PtTe5 in P21/m, wavelength: 633, thickness: 10 by r²SCAN, for the best-conducting or the mean polarisation (remark: above a zero of ε1 at 4.92 eV that is too damped to count) → Epl of the lowest plasmon mode (best-conducting or average polarization) 17.51 eV
Bi7Pb2Se in R3m, rhombohedral by r²SCAN+rVV10, for the best-conducting or the mean polarisation (remark: above a zero of ε1 at 0.23 eV that is too damped to count) → Epl of the lowest plasmon mode (best-conducting or average polarization) 13.82 eV
InNi4Sc in F-43m, cubic by r²SCAN, for the best-conducting or the mean polarisation (remark: above a zero of ε1 at 0.28 eV that is too damped to count) → Epl of the lowest plasmon mode (best-conducting or average polarization) 13.78 eV
C54 Si2Ti by r²SCAN, for the best-conducting or the mean polarisation (remark: above a zero of ε1 at 1.10 eV that is too damped to count) → Epl of the lowest plasmon mode (best-conducting or average polarization) 19.51 eV
Be12SiB6 in Cm by r²SCAN, for the best-conducting or the mean polarisation → Epl of the lowest plasmon mode (best-conducting or average polarization) 2.20 eV
BiTe4Y2 in Imma, orthorhombic by r²SCAN+rVV10, for the best-conducting or the mean polarisation → Epl of the lowest plasmon mode (best-conducting or average polarization) 1.63 eV
F3O3Ta2 in R-3m, rhombohedral, wavelength: 633, thickness: 10 by r²SCAN, for the best-conducting or the mean polarisation → Epl of the lowest plasmon mode (best-conducting or average polarization) 2.09 eV
AgAl2O4Pd in R-3m, rhombohedral by r²SCAN, for the best-conducting or the mean polarisation (remark: above a zero of ε1 at 1.45 eV that is too damped to count) → Epl of the lowest plasmon mode (best-conducting or average polarization) 5.25 eV
Ba9Sn5Br16 in P3m1 by r²SCAN, for the best-conducting or the mean polarisation → Epl of the lowest plasmon mode (best-conducting or average polarization) 2.45 eV
BaNbO3 in P23 by r²SCAN, for the best-conducting or the mean polarisation (remark: above a zero of ε1 at 0.16 eV that is too damped to count) → Epl of the lowest plasmon mode (best-conducting or average polarization) 12.39 eV
Cu4SSe3 in P3m1, trigonal by r²SCAN+rVV10, for the best-conducting or the mean polarisation → Epl of the lowest plasmon mode (best-conducting or average polarization) 2.27 eV
S8Ta3Ti in P-3m1, trigonal by r²SCAN, for the best-conducting or the mean polarisation (remark: above a zero of ε1 at 1.53 eV that is too damped to count) → Epl of the lowest plasmon mode (best-conducting or average polarization) 21.76 eV
AlCu3Ge4Li7 in P-43m, cubic by r²SCAN+rVV10, for the best-conducting or the mean polarisation → Epl of the lowest plasmon mode (best-conducting or average polarization) 2.02 eV
Ca2CuTa3N6 in R-3m by r²SCAN+rVV10, for the best-conducting or the mean polarisation → Epl of the lowest plasmon mode (best-conducting or average polarization) 1.48 eV
Cu3NaS3 in P63/mmc, hexagonal by r²SCAN, for the best-conducting or the mean polarisation → Epl of the lowest plasmon mode (best-conducting or average polarization) 2.08 eV
La8BiSe7 in Fm-3m by r²SCAN, for the best-conducting or the mean polarisation (remark: above a zero of ε1 at 1.81 eV that is too damped to count) → Epl of the lowest plasmon mode (best-conducting or average polarization) 11.14 eV
BiLa3O4 in P4/mmm, tetragonal by r²SCAN, for the best-conducting or the mean polarisation → Epl of the lowest plasmon mode (best-conducting or average polarization) 2.16 eV
Ba3La2Te10 in I4/mmm by r²SCAN, for the best-conducting or the mean polarisation → Epl of the lowest plasmon mode (best-conducting or average polarization) 2.30 eV
Zr6N7 in R-3 by r²SCAN, for the best-conducting or the mean polarisation (remark: above a zero of ε1 at 2.12 eV that is too damped to count) → Epl of the lowest plasmon mode (best-conducting or average polarization) 14.72 eV
Cl3S3TiZr2 in Pmmn, orthorhombic by r²SCAN+rVV10, for the best-conducting or the mean polarisation → Epl of the lowest plasmon mode (best-conducting or average polarization) 1.96 eV
MoRe2Ti in P4/mmm, tetragonal by r²SCAN, for the best-conducting or the mean polarisation (remark: above a zero of ε1 at 0.78 eV that is too damped to count) → Epl of the lowest plasmon mode (best-conducting or average polarization) 15.45 eV
C19H52Br in Pmm2, orthorhombic by r²SCAN, for the best-conducting or the mean polarisation → Epl of the lowest plasmon mode (best-conducting or average polarization) 2.47 eV
N2TiZr in R-3m, rhombohedral by r²SCAN+rVV10, for the best-conducting or the mean polarisation (remark: above a zero of ε1 at 2.98 eV that is too damped to count) → Epl of the lowest plasmon mode (best-conducting or average polarization) 15.11 eV
Bi2Li4O in Cmmm, orthorhombic, wavelength: 633, thickness: 10 by r²SCAN, for the best-conducting or the mean polarisation (remark: above a zero of ε1 at 4.00 eV that is too damped to count) → Epl of the lowest plasmon mode (best-conducting or average polarization) 10.61 eV
Bi3Na2Sn in Pmn21, orthorhombic by r²SCAN+rVV10, for the best-conducting or the mean polarisation (remark: above a zero of ε1 at 0.61 eV that is too damped to count) → Epl of the lowest plasmon mode (best-conducting or average polarization) 11.76 eV
Al3Pd4Zn in P4/mmm, tetragonal by r²SCAN, for the best-conducting or the mean polarisation (remark: above a zero of ε1 at 2.66 eV that is too damped to count) → Epl of the lowest plasmon mode (best-conducting or average polarization) 17.23 eV
Ba7Bi8O24 in I-4 by r²SCAN, for the best-conducting or the mean polarisation (remark: above a zero of ε1 at 0.55 eV that is too damped to count) → Epl of the lowest plasmon mode (best-conducting or average polarization) 1.72 eV
BaCuPH in P4/nmm by r²SCAN+rVV10, for the best-conducting or the mean polarisation → Epl of the lowest plasmon mode (best-conducting or average polarization) 1.48 eV
As2S3Tm3 in I4/mmm, tetragonal, wavelength: 1064, thickness: 10 by r²SCAN, for the best-conducting or the mean polarisation (remark: above a zero of ε1 at 2.29 eV that is too damped to count) → Epl of the lowest plasmon mode (best-conducting or average polarization) 18.66 eV
Ca2Se3TeY2 in I4/mmm, tetragonal by r²SCAN, for the best-conducting or the mean polarisation → Epl of the lowest plasmon mode (best-conducting or average polarization) 1.90 eV
Ba4PbBi2SbO12 in R-3 by r²SCAN, for the best-conducting or the mean polarisation → Epl of the lowest plasmon mode (best-conducting or average polarization) 0.92 eV
SbTe in Fm-3m, cubic by r²SCAN+rVV10, for the best-conducting or the mean polarisation → Epl of the lowest plasmon mode (best-conducting or average polarization) 5.45 eV